First-principles data

Crystal	Case	Theory	Remark	lg(k_fwd/s⁻¹) at 200 °C	lg(k_fwd/s⁻¹) at 300 °C	lg(k_fwd/s⁻¹) at 400 °C	log10 of the reverse rate constant in s⁻¹ at 300 °C, per site at unit coverages	log10 of the unblocked reaction probability per gas-surface encounter at 300 °C (no blocking by the layer)
HI* → H* + I* on CoSi(100) (Co/Si-terminated) with 6.0 I/nm² preadsorbed	1.17 nm² cell	harmonic transition-state theory on optB88-vdW//rev-vdW-DF2	the same calculation in rev-vdW-DF2 missed its lab check on clean surfaces' barriers	5.4	6.6	7.5	7.4	-5.2